DFT results

According to VASP (PBEsol), WS$_2$:Nb (N_Nb = 10^15.6 cm⁻³, T$_{growth}$ = 900 °C, anion share = 0) (remark: an upper limit) has a log10 of the compensating charge per cm³ of 12.

At the r2SCAN+rVV10 level, K$_3$AsSe$_3$ (P2$_1$3) shows a net magnetic moment of 0.0 μB per atom.

According to r2SCAN+rVV10, Ba8Ge8H3 (Pm) has a formation energy of -0.7 eV per atom.

At the VASP (PBEsol with hybrid band edges) level, CuGaO$_2$ with Mg impurities at 10^20.6 cm⁻³, obtained under growth conditions of T = 400 °C, anion share 0.5 and Cu share 1 shows a log10 of the holes per cm³ of 18.77 and a log10 of the compensating charge per cm³ of 16.83.